Computed values

With DFT-r2SCAN, we obtain for LiInSe$_{2}$ (lithium indium diselenide) [No. 227] a volume per atom of 21.6 Å^3/atom.